DFT results

Within PBEsol, CuYGeS4 (I-4) is found to have a bulk modulus of 37 GPa.